Simulation summary

HSE gives a Si substitutional on C in AuCTi₃ (Cmcm, orthorhombic) (substitution level 1/6) a substitution energy of 3.05 eV.